Calculated properties

1. monoclinic HfO2, interstitial iridium (Ir_i), total spin moment of 1 μB in the +4 charge state and 0 μB in the +3 charge state: HSE06 (remark: an unsure charge correction; such energies were too low in their lab check) Eem for electron capture at q = +4 (vertical, if radiative) 4.06 eV